Simulation summary

1. GeSi2C3 in I-4m2, No. 119: DFT-PBEsol (remark: doubtful) compression modulus 209 GPa
2. ordered Ge2.5Si0.5N4 in I-4, No. 82: PET-OMat-S (machine-learned potential) compression modulus 193 GPa
3. Au2AgSn in Amm2, No. 38: MACE-MPA-0 (machine-learned potential) compression modulus 80 GPa
4. NaCdP in P63mc, No. 186: PET-OMAD-S (machine-learned potential) compression modulus 32 GPa
5. Fe in Fm-3m, No. 225: MACE-MPA-0 (machine-learned potential) compression modulus 64 GPa [experiment: Fe (α, Im-3m): bulk modulus = 170 GPa]
6. TaNbS8 in P422: DFT-PBEsol compression modulus 74 GPa
7. wurtzite SiC: DFT (LDA) compression modulus 229 GPa [experiment: SiC (β (cubic), F-43m): bulk modulus = 224 GPa]
8. cubic Laves phase ThRu2: DFT-PBEsol compression modulus 192 GPa
9. Pd3HgC in Pm-3m: MACE-MPA-0 (machine-learned potential) compression modulus 134 GPa
10. TaRuS4 in P21/c, No. 14: MACE-MPA-0 (machine-learned potential) compression modulus 145 GPa
11. scheelite CeGeO4: SevenNet-0 (machine-learned potential) compression modulus 144 GPa
12. ScSbSTe2 in Pm: MACE-MPA-0 (machine-learned potential) compression modulus 23 GPa